{"compound": "normally bonded Si-Si pair close to the interface in SiO2-on-Si(001) model 2", "system": "1.9 Å into the Si from interface 1, total charge 0, reaction: Si-Si + H2 → Si-H + H-Si", "method": "RPBE", "remark": "one path at one site in one model; not checked against measurements", "forward barrier [eV]": 1.81, "reverse barrier [eV]": 1.69, "reaction energy (final less initial state) [eV]": 0.12}
{"compound": "•C≡Si_3 centre near the polar-face 4H-SiC/SiO2 interface", "system": "0.8 Å into the 4H-SiC from interface 2, the C face, (000-1), of 4H-SiC against SiO2, total charge 0, reaction: C• + H2 → C-H + H", "method": "r²SCAN", "remark": "one path at one site in one model; the H2 is bound to the site; the released atom ends up bonded, not free; the start is hardly a minimum; the same calculation in HSE06 missed its lab check", "forward barrier [eV]": 0.00, "reaction energy (final less initial state) [eV]": -0.92}
{"compound": "SiO2 on Si0.75Ge0.25(110) coherently strained to Si", "system": "Si dangling bond (backed by three Si, a centre of the Pb family) near the interface, 0.9 Å into the Si0.75Ge0.25 from interface 1, total charge 0, reaction: Si• + H2 → Si-H + H", "method": "LC-ωPBE", "remark": "one path at one site in one model; the released atom ends up bonded, not free; the reactants have a lower arrangement; the same calculation in HSE06 missed its lab check", "forward barrier [eV]": 1.18}
{"compound": "O-vacancy defect near the interface of an amorphous SiO2 film on amorphous InGaZnO4 (model #2)", "system": "0.4 Å into the amorphous SiO2 from interface 1, total charge +2, reaction: H in the O vacancy + H on a nearby anion → the vacancy + H2", "method": "HISS", "remark": "one path at one site in one model; not checked against measurements", "forward barrier [eV]": 1.96, "reverse barrier [eV]": 0.01, "reaction energy (final less initial state) [eV]": 1.95}